Crystal; Space group; Case; Functional; Remark; Result; experiment
KNbO3; R-3; -; HSE; -; calculated E_gap 5.47 eV; -
rhombohedral CuSiSbS; R3m; -; GGA-PBEsol; -; K0 71 GPa; -
Ru3Al5; I4mm; -; r²SCAN; -; mean atomic volume 14.0 A^3/atom; -
cubic Pt2B; Fm-3m; -; HSE; doubtful: it includes the strain energy of another functional's geometry; E_f -0.30 eV/atom; -
VMoNi10; P-1; -; DFT-LDA; doubtful: it includes the strain energy of another functional's geometry; mixing energy relative to VNi5 and MoNi5 in the C2/m structure 0.710 meV/atom; -
trigonal SrCoO6Br; P312; uniaxial strain ε = -0.5% along [0001]; GGA-PBEsol; -; minimum optical phonon frequency ω_min at the Γ point (imaginary modes negative) 126.3 1/cm; -
hexagonal MgCdZnSe3; P63mc; -; PET-OMAD-S (machine-learned potential); -; "arithmetic mean of the Voigt and Reuss shear moduli 16.72 GPa; aggregate Young's modulus Y (VRH) 45.22 GPa; c11 73.90 GPa; c12 43.01 GPa; c13 33.34 GPa; c33 92.99 GPa"; -
LiTlO; R-3m; -; DFT-LDA; -; minimum optical phonon frequency ω_min at the Γ point (imaginary modes negative) 41.32 1/cm; -
cubic Mg2AuAg; Fm-3m; -; r²SCAN; -; resistivity ρ at 300 K 4.6 micro-ohm cm; -
orthorhombic Y4SeS3Cl4; Fmm2; -; rVV10; -; average electron effective mass 0.72 m_e; -
trigonal ordered Hg0.375Zn0.625S0.625Se0.375; P3m1; -1.2% biaxial strain parallel to (0001); optB86b-vdW; -; calculated E_gap 0.00 eV; -
Zr6PtSb2; P-62m; +1.2% biaxial strain in the (11-20) plane; MS-B86bl; -; "DOS within ~0.2 eV of EF 0.692 states/eV per atom; energy relative to the unstrained structure 3.898 meV/atom; direction-averaged in-plane stress σip (positive for tension) 2.360 GPa"; -
beta′-molybdenum trioxide; -; +2% (001) biaxial strain, out-of-plane dimension fixed; r²SCAN; without LO-TO splitting; highest-frequency Γ mode without LO–TO splitting 1032 1/cm; unstrained MoO3 (α, orthorhombic, Pnma): highest zone-centre phonon 995 cm⁻¹ (powder, Raman-active modes only, Raman scattering)
tetragonal Na2MgSnSe4; I-4; at a pressure of 1 GPa; BEEF-vdW; without LO-TO splitting; highest-frequency Γ mode without LO–TO splitting 295 1/cm; -
Y2LaCu; P4mm; -; HSE; -; "DOS within ~0.2 eV of EF 1.178 states/eV per atom; mean Fermi velocity ⟨vF⟩ 2.697 10⁵ m/s"; -
trigonal Cs2LiAlF6; P-3m1; at the lattice parameters of Cs2LiRhF6; DFT-LDA; -; calculated E_gap 7.29 eV; -